Q: What does SevenNet-0 (machine-learned potential) give for Mg2Zn2SSe3 (space group #156) (uniaxial [11-20] strain of +2%)?
A: The strain energy Es is 1.572 meV/atom and the stress along the uniaxial loading direction (positive for tension) is 1.024 GPa.

Q: What does SevenNet-l3i5 (machine-learned potential) give for VPbO2 (space group #166) (uniaxial [11-20] strain of -2%)?
A: The strain energy Es is 0.813 meV/atom and the stress along the uniaxial loading direction (positive for tension) is -1.153 GPa.

Task: estimate the DFT (r2SCAN) result for Mg3Ga2O6 (space group #160) (biaxially strained by -2.4% in the (0001) plane).
Answer: strain energy Es 13.56 meV/atom and half-trace of the in-plane stress tensor (compression negative) -8.572 GPa

Task: estimate the PET-MAD-S 1.6 (machine-learned potential) result for YLuV2Se8 (space group #82) ((001) in-plane biaxial strain of +1.5%, no out-of-plane cell relaxation).
Answer: strain energy Es 5.271 meV/atom and half-trace of the in-plane stress tensor (compression negative) 2.214 GPa

Task: estimate the DFT-PBEsol result for BaPbBO3Br (space group #143) (biaxially strained by +1.2% in the (0001) plane).
Answer: strain energy Es 1.624 meV/atom and half-trace of the in-plane stress tensor (compression negative) 0.967 GPa

Task: estimate the PET-OMat-S (machine-learned potential) result for Cr2Ir (space group #63) ([100]–[010] shear strain: +3.38%).
Answer: strain energy Es 5.527 meV/atom and shear stress 4.080 GPa

Task: estimate the TM result for MgAlIn2 (space group I-4m2) (+3% biaxial strain in the (001) plane) (remark: doubtful).
Answer: strain energy Es 5.418 meV/atom

Q: What does PET-OMat-S (machine-learned potential) give for LiVCoAl (space group #216) (biaxially strained by +2.4% in the (001) plane)?
A: The strain energy Es is 10.26 meV/atom and the half-trace of the in-plane stress tensor (compression negative) is 5.553 GPa.

Task: estimate the PET-OMat-S+D3(BJ) (machine-learned potential) result for GeSiO4 (space group #109) (+2% [110] uniaxial strain, lateral dimensions fixed).
Answer: strain energy Es 3.300 meV/atom and stress along the uniaxial loading direction (positive for tension) 6.103 GPa

Q: What does DFT (r2SCAN) give for LiScPtSi (space group F-43m) (+2% biaxial strain in the (001) plane, other dimensions held)?
A: The strain energy Es is 9.529 meV/atom and the half-trace of the in-plane stress tensor (compression negative) is 5.333 GPa.

Q: What does DFT (r2SCAN) give for In2Ga3P2As3 (space group #44) (biaxially strained by +1% in the (001) plane)?
A: The strain energy Es is 1.603 meV/atom and the half-trace of the in-plane stress tensor (compression negative) is 1.061 GPa.

Task: estimate the DFT-PBEsol result for Pb5Se4Te (space group #166) (biaxially strained by +2% in the (0001) plane).
Answer: strain energy Es 5.012 meV/atom and half-trace of the in-plane stress tensor (compression negative) 1.347 GPa